First-principles data

PBEsol gives hexagonal HfZr₂MoN₄ (P6̄m2, no. 187) a K0 of 286 GPa.

HSE06 gives rhombohedral AuAgF₆ (R3̄, no. 148) a computed direct band gap of 2.644 eV.

r2SCAN gives hexagonal Hf₂GeN (P6₃/mmc, no. 194) (-2.4% (0001) biaxial strain) (remark: without LO-TO splitting) an ω_max(Γ) of 548 1/cm.

HSE06 predicts that orthorhombic BaMg₂O₃ (Immm, no. 71) has a computed bandgap of 4.73 eV.

PBEsol predicts that monoclinic MgZn₂STeSe (C2, no. 5) has an average electronic part of the relative permittivity of 6.667 and a directionally averaged long-wavelength refractive index of 2.582.

PBEsol gives cubic ZnPd₂Cu (Fm3̄m, no. 225) a frequency of the lowest Γ-point optical mode (negative values denote imaginary frequencies) of 162.0 1/cm.

r2SCAN+D3(BJ)+SOC predicts that weberite-type La₃TaO₇ (ε_[100] = -0.5%, uniaxial) has an atomic volume of 14.8 Å3/atom.

HSE06 predicts that tetragonal CsKMg₂Sb₂ (P4mm, no. 99) has an atomic volume of 35.1 Å3/atom.